Calculated properties

crystal & symmetry & system & functional & remark & result \\
\hline
the reaction CH3NC(CH3)(O)NCH3* → Me-amd* + O* on Cu(111) & - & Me-amd: N,N'-dimethylacetamidinate & RPBE//rev-vdW-DF2 & - & forward activation barrier from the adsorbed reactant 0.26 eV \\
bare Mo(110) slab & - & C atom (in C4H12N2Sn; bonded to 3 H and N; one of 4 alike) of reacted Sn(NMe2)4 (split into C4H12N2Sn (on Mo) and 2 × C2H6N (on Mo)), surface concentration Γ = 0.89 nm⁻² & r²SCAN ΔSCF on r²SCAN+rVV10 geometries & its lab check passed, but had no case like this; other products may be lower; the hole is probably overscreened in this small cell; a charge-transfer final state, so the main line may lie higher & C 1s core-level binding energy relative to EF (calibrated against one experimental peak) 286.13 eV \\
clean β-Ga2O3(010) slab & - & O atom (in ClMoO2; bonded to Mo) of the adsorbed product of the step MoO2Cl2 → MoO2Cl* + Cl*, surface concentration Γ = 0.73 nm⁻² & r²SCAN on r²SCAN+rVV10 geometries & the surface is metastable, as it has a lower form; the product may have lower forms; less sure, as electrons probably drifted into a level that the hole pulls down & atoms-in-molecules (AIM) charge on O with the core vacancy present and its charge counted -0.48 e; adsorbate's uptake of Bader electrons in response to core ionisation (overstates the charge transfer) 0.49 \\
S-for-Al substitution at the CSL interface of RuAl(110) and WC-type TaN(0001) (Ta-terminated) & - & area per solute 1.51 nm², supercell with 6:10 surface cells, rotation angle 24.7°, in-plane strains in TaN of 1.6% and -0.5% & r2SCAN & not checked against measurements; an idealized interface, with no sites tried inside the TaN; the host has moments that may be an artifact; may not be fully relaxed; the conductor would break within itself first & surface segregation energy from a substitutional site in bulk RuAl to the TaN fracture surface (negative if favorable) -2.17 eV \\
nickel monosilicide (NiSi) & No. 62 & Ge randomly substituted for Si, Si-site fraction 24%, overall site fraction 12.0/100 & r²SCAN on PBEsol geometries & - & approximate relative contribution of nickel to the PDOS at EF 79 %; approximate relative contribution of silicon to the PDOS at EF 14 %; approximate relative contribution of germanium to the PDOS at EF 7 % \\
3C-SiC & F-43m & vacancy of C next to a vacancy of Si, 3C polytype, charge -1, spin 1/2, about Cs symmetry, nucleus: C with 3 Si at 1.83 Å, with the most spin & HSE06 & - & ¹³C isotropic hyperfine parameter a_iso 135 MHz; anisotropic ¹³C HFC A_aniso (A∥ = A_iso + 2A_aniso) 57.4 MHz; atomic spin population (Voronoi partitioning) 0.665 electrons; PAW-sphere s spin population of the atom 0.030 electrons; l = 1 component of the spin population in the atom's PAW sphere 0.328 electrons \\
reaction HCl* → Cl* + H* on Si-terminated C54-TiSi2(111) precovered with 7.3 Cl per nm² & - & surface cell area 1.36 nm² & harmonic transition-state theory on optB88-vdW//rev-vdW-DF2 & the same calculation in rev-vdW-DF2 missed its lab check on clean surfaces' barriers; the surface itself rearranges; an adsorbed state may be short-lived; the layer has a lower arrangement that the search missed; counts from the reactant's rearranged layer; the top may be too high, as its layer is in a higher form than the reactant's; may include a further rebuilding of the surface & base-10 logarithm of the per-site reverse rate constant in s⁻¹ at 300 °C and unit coverages 1.4 \\
a 5-atom Mo cluster on bare WC(0001), ending in W & - & lowest form found, unreacted with the surface & PBEsol & the same calculation in r2SCAN+rVV10 missed its lab check & binding energy per atom relative to isolated adatoms (positive = bound) 0.54 eV; dissociation energy for loss of one atom as an isolated adatom 0.51 eV; energy per metal atom referenced to the bulk phase of the metal 0.98 eV; cluster binding energy per atom with respect to atoms in vacuum (> 0 if bound) 6.14 eV; E_3 + E_2 − EN (adsorbed clusters, N the total number of atoms) 1.27 eV \\